Simulation summary

Within r2SCAN+rVV10 with PBEsol's Born charges and ε∞, Ba3Ti2O7 in the Ruddlesden-Popper structure (stress-free, space group Fmm2, the ideal Ruddlesden-Popper cell's axes a ≤ b, single domain at 0 K and fixed strain) (remark: this method missed its lab check; functionals disagree over twofold along one direction; functionals disagree on how polar it is; the cell is polar, so this may be a frozen ferroelectric's response) is found to have a static permittivity along a of 57.4, a static permittivity along b of 57.4 and a static permittivity along c of 27.6. Ca4Hf3O10 in the Ruddlesden-Popper structure (stress-free, space group P21/c, the ideal Ruddlesden-Popper cell's axes a ≤ b, single domain at 0 K and fixed strain) was studied in DFT-LDA (remark: the Ruddlesden-Popper cell can't hold tilts that may lower it), where its static permittivity along a equals 22.0, its static permittivity along b equals 22.0 and its static permittivity along c equals 21.0. Within r2SCAN+rVV10 with PBEsol's Born charges and ε∞, Ba3Hf2O7 in the Ruddlesden-Popper structure (stress-free, space group I4/mmm, the ideal Ruddlesden-Popper cell's axes a ≤ b, single domain at 0 K and fixed strain) is found to have a static permittivity along a of 31.7, a static permittivity along b of 31.7 and a static permittivity along c of 20.8. Within r2SCAN+rVV10 with its own Born charges and ε∞, an anatase cell of 8 TiO2 units with Zn occupying 1 of the Ti sites and 1 of the interstitial sites (lowest-energy configuration found, relaxed to zero stress, space group P1, parent anatase axes with a ≤ b, single domain at 0 K and constant strain) (remark: this method missed its lab check; the cell is polar, so this may be a frozen ferroelectric's response) is found to have a static permittivity along a of 43.7, a static permittivity along b of 45.5 and a static permittivity along c of 31.2. Within DFT (PBEsol), perovskite BiScO3 (stress-free, space group R3c, pseudocubic axes a ≤ b ≤ c, single domain at 0 K and fixed strain) (remark: not checked against measurements; the cell is polar, so this may be a frozen ferroelectric's response) is found to have a static permittivity along a of 41.7, a static permittivity along b of 41.7 and a static permittivity along c of 41.9. BaO (halite structure) (stress-free, space group Fm-3m, pseudocubic axes a ≤ b ≤ c, single domain at 0 K and fixed strain) was studied in DFT-LDA (remark: this method missed its lab check; the soft mode is very sensitive to the pseudopotentials), where its static permittivity along a equals 95.3, its static permittivity along b equals 95.3 and its static permittivity along c equals 95.3. Within r2SCAN+rVV10 with its own Born charges and ε∞, rutile TiO2 with 1 Hf for Ti in 8 formula units ((101) film clamped to the lattice of SnO2, space group P1, the ideal rutile cell's axes, single domain at 0 K and fixed strain) (remark: this method missed its lab check; for one orientation of the dopants; the cell is polar, so this may be a frozen ferroelectric's response; undoped rutile TiO2 comes out much too soft) is found to have a static permittivity along a of 94.1, a static permittivity along b of 98.4 and a static permittivity along c of 173. Within r2SCAN+rVV10 with its own Born charges and ε∞, Zr-substituted anatase TiO2 (6 Zr on Ti sites per 8 formula units) (one quasi-random supercell, fully relaxed lattice, P-1 symmetry, parent anatase axes a ≤ b, monodomain response at 0 K and fixed strain) (remark: this method missed its lab check) is found to have a static permittivity along a of 23.1, a static permittivity along b of 25.3 and a static permittivity along c of 15.9.